monoclinic ZrO2, Si substitutional on Zr neighboring the Zr vacancy (SiZr–VZr), charge -4, C1 symmetry, local vibrational mode: the 2nd highest of 3, mainly a stretch of O-Si by PBEsol at r²SCAN's lattice (remark: its lab check passed, but had no case like this) -> mode frequency (harmonic) 996 cm^-1
As2Se3 in non-crystalline form, one HF molecule, diffusion bottleneck in a single cell, its center 2.19 Å from the closest atom of the guest-free glass, closest contact d(H–Se) = 2.60 Å by transition-state theory on r²SCAN+rVV10 (remark: not checked against measurements; a learned potential made the glass; may hold only below about 10^3 Pa; the gas only turns or shifts at the saddle; a lower path may be missing; uncertain by an order of magnitude or more; a real film may be far more permeable) -> log10 of that cell's dilute-gas permeability in mol/(m s Pa) at 25 °C -15.3
amorphous InGaZnO4 cooled from the melt at 270 K/ps, O atom (neighbours Zn at 1.91 Å (which has 4 O), In at 2.10 Å (5 O), Zn at 2.14 Å (5 O), In at 2.31 Å (5 O)), quenched structure 7, no defects, broadening of 1 eV, energy axis shifted so the ZnO peak matches experiment by LAK with a full core hole on r²SCAN geometries (remark: not checked against measurements; a learned potential made the glass) -> maximum cross-section σ_max of the 1st of 2 O K-edge absorption peaks 1.00 Mb, O K-edge absorption cross section at the 2nd of 2 peaks 0.71 Mb
amorphous Ga-Zn-O with Ga:Zn = 5:1, O atom (bonded to 2 Ga at 1.79 Å), no defects, quench #8 by r²SCAN with semicore states (remark: such values missed their lab check; a learned potential made the glass; the sign means little, as η is near 1) -> NQCC C_Q for ¹⁷O 4.38 MHz